Relaxed structures from a DFT study of these cases:
- bulk wurtzite Al0.86Sc0.14N; ordered alloy with zigzag chains of the rarer cation, stress-free
- bulk tetragonal WSi2; stress-free
- a shorted capacitor of wurtzite Al0.86Sc0.14N (0001) between WSi2(110) electrodes; 8 cation planes thick, ordered alloy with zigzag chains of the rarer cation, tetragonal WSi2 strained to fit the film, abrupt single-domain model

They can include metastable forms, forms that only their symmetry keeps from distorting, and reference structures, such as a clean host or a free molecule. Many lattices were held, and may come from another functional. Learned potentials proposed many of the starting structures, and made any amorphous part.

A periodic stack of film and electrode (48 Al, 56 N, 8 Sc, 30 Si and 15 W atoms), relaxed in r2SCAN+rVV10 with its third lattice vector free:
157
Lattice="8.3742 0 0 -4.2013 7.2682 0 -2.8197 -1.2503 31.4772" pbc="T T T"
Al 5.484 0.996 0.036
Al -0.606 3.098 0.04
Al 1.887 5.051 0.024
Al -1.043 6.203 0.029
N 2.507 2.199 1.782
N 4.878 4.11 1.812
N -4.279 7.177 1.848
N 5.409 1.001 1.899
N -0.538 3.043 1.904
N 1.872 5.11 1.888
N -1.007 6.067 1.891
Sc 1.88 0.313 2.359
Al 7.199 1.331 2.436
Al 4.26 2.42 2.44
Al 3.644 5.438 2.424
Al 1.25 3.426 2.454
Al -1.717 4.424 2.452
Al 0.721 6.504 2.462
N -1.237 1.434 4.323
N 4.258 2.382 4.333
N 1.228 3.386 4.348
N -1.733 4.466 4.346
N 3.617 5.32 4.313
N 0.722 6.507 4.354
N 1.999 0.323 4.5
Sc 0.016 -0.073 4.936
Al 5.408 0.999 4.921
Al 2.497 2.095 4.947
Al -0.56 3.08 4.923
Al 4.873 4.069 4.933
Al 1.852 5.087 4.931
Al -1.054 6.144 4.932
N 5.408 0.995 6.827
N 2.524 2.202 6.823
N -0.527 3.029 6.826
N 4.904 4.115 6.832
N 1.869 5.123 6.826
N -0.991 6.047 6.815
N -0.058 -0.088 7.048
Sc 1.953 0.305 7.389
Al -1.207 1.368 7.446
Al 4.287 2.418 7.43
Al 1.244 3.437 7.421
Al -1.687 4.416 7.422
Al 0.728 6.505 7.418
Al 3.628 5.392 7.451
N -1.263 1.464 9.32
N 4.264 2.378 9.32
N 1.216 3.389 9.321
N -1.722 4.472 9.321
N 3.602 5.289 9.327
N 0.725 6.51 9.323
N 2.021 0.324 9.506
Sc 0.011 -0.069 9.853
Al 5.398 0.999 9.921
Al 2.499 2.109 9.928
Al -0.56 3.09 9.923
Al 4.886 4.06 9.924
Al 1.838 5.08 9.926
Al -1.043 6.139 9.926
N 5.396 0.996 11.822
N 2.521 2.211 11.805
N -0.525 3.033 11.819
N -3.463 4.107 11.823
N 1.856 5.117 11.817
N -0.992 6.04 11.798
N -0.064 -0.082 11.98
Sc 1.946 0.305 12.344
Al -1.205 1.365 12.418
Al 4.274 2.419 12.427
Al 1.242 3.429 12.423
Al -1.684 4.415 12.42
Al 3.629 5.402 12.404
Al 0.72 6.504 12.402
N -1.264 1.463 14.294
N 4.242 2.378 14.33
N 1.212 3.371 14.334
N -1.718 4.473 14.317
N 3.605 5.302 14.273
N 0.721 6.508 14.29
N 2.033 0.32 14.471
Sc 0.027 -0.064 14.822
Al 5.399 0.988 14.881
Al -0.576 3.083 14.935
Al -3.497 4.076 14.884
Al 1.842 5.088 14.87
Al -1.033 6.143 14.93
Al 2.48 2.082 14.956
N 1.867 5.126 16.739
N 5.39 0.992 16.779
N -3.494 4.125 16.773
N -0.948 6.031 16.797
N -0.06 -0.095 16.917
N 2.493 2.173 16.912
N -0.549 3.009 16.85
Al 4.3 2.431 17.348
Al -1.22 1.297 17.436
Al 1.22 3.489 17.398
Al -4.764 5.425 17.36
Al 0.769 6.499 17.447
Sc 1.936 0.206 17.471
Al -1.716 4.422 17.486
Si -3.444 2.446 19.822
Si 0.618 4.788 19.802
Si -4.914 4.914 19.836
Si 3.421 0.018 19.902
Si -0.784 2.45 19.865
Si 0.727 -0.048 19.966
W 2.025 2.4 20.036
W -2.114 0.034 20.101
W -2.089 4.865 20.128
Si 4.764 -0.073 22.041
Si 0.561 2.337 22.046
W -2.139 2.401 22.045
Si 3.519 2.484 21.989
Si -3.606 4.743 22.039
W 2.036 4.836 21.984
W 2.076 0.021 22.119
Si -0.637 0.086 22.075
Si -0.64 4.954 22.067
Si 1.4 1.243 24.248
W 4.176 1.237 24.158
Si -1.458 1.256 24.244
Si -2.791 3.625 24.234
W -0.038 3.63 24.188
Si 2.784 3.64 24.164
W -4.217 6.009 24.169
Si 1.348 6.023 24.19
Si -1.496 6.07 24.257
Si -0.762 -0.173 26.316
W 2.039 4.877 26.304
Si 4.769 0.046 26.363
W 2.028 0.092 26.38
W -2.135 2.392 26.394
Si 0.877 2.644 26.391
Si 3.528 2.364 26.54
Si -3.56 4.775 26.516
Si -0.838 4.864 26.459
Si -0.214 1.331 28.031
Si 5.693 -1.122 28.307
W 4.201 0.899 28.645
W 0.098 3.876 28.578
W -4.299 6.026 28.561
Si 1.763 0.482 29.109
Si -2.051 2.43 29.137
Si -4.363 3.45 29.168
Si -2.035 5.143 29.212
N 0.713 3.946 30.633
N 4.287 0.307 30.808
N 1.467 1.06 30.82
N -0.707 -0.944 30.881
N -1.664 2.143 30.895
N -4.576 3.29 30.96
N -2.031 5.236 31.016
Sc 1.409 5.963 30.983
Al -0.337 0.804 31.36
Al 2.01 2.8 31.376
